compound; space group; case; theory; remark; calculated energy band gap [eV]; experimental value
Cu2Ge3; P63/mmc; -; PBEsol; -; 0.0; -
AlAuMnNi; #47; with the lattice vectors of MnRhNiAl; HSE06; doubtful: it relaxed to a cell whose proportions differ from the given one's by over 8%; 0.0; -
Ni3Pt4; #146; ↑↓↑↓ spin stacking of (0001) planes; PBEsol; -; 0.0; -
RbMoO3Cl; P21/m; on the lattice of RbUO3Cl; HSE12; -; 2.7; -
CSe2; #136; pressure: 4.5 GPa; HSEsol; -; 1.7; -
Ba2GaIn3O8; #143; -; revTPSS; -; 1.9; -
Mg5Pb2S4Se3; #160; -; HSEsol; -; 1.3; -
As4BGa4Sb; #44; -; r2SCAN; -; 0.2; -
Ga8Se3Te5; #6; ordered Pm structure with 36% unlike-atom pairs; LDA; -; 0.4; -
Cl2OW; #12; pressure: 6 GPa; HSE06; -; 0.0; -
AlCTi2 MAX phase; #194; uniaxially strained by -2% along [0001]; r2SCAN; -; 0.0; unstrained AlCTi2 (MAX phase, P63/mmc): band gap = 0 eV (a metal, no gap)
Mg3N4W; #12; -0.5% biaxial strain parallel to (001); mTASK; -; 2.8; -
CuHgInTe3; #8; -; r2SCAN+SOC; -; 0.0; -
GaInMgO4; #160; -; r2SCAN; -; 2.7; -
F6LiRbSi; #149; -; GW (G₀W₀@PBEsol); -; 11.4; -
Ni4S; #121; with the lattice vectors of Pd4S; HSE06; -; 0.0; -
Cr6SiW; #200; -; HSEsol; -; 0.0; -
HfZr3Pt4Pd8; I4/mmm; -; HSE06; -; 0.0; -
Sr4BaS5; I4/m; -; HSE06; -; 3.4; -
Al2BaGa2O7; #176; pressure: 6 GPa; HSE06; -; 6.1; -
Hf2Te; #12; +1% biaxial strain parallel to (001); PBEsol; -; 0.0; -
BaCaTaNbO6; F-43m; on the lattice of BaSrTaNbO6; HISS+SOC; -; 0.0; -
CoFe2Ti3; #8; with the lattice vectors of Mn3Fe2Co; PBEsol; -; 0.0; -
Ag7In; #47; -; HSE12s; -; 0.0; -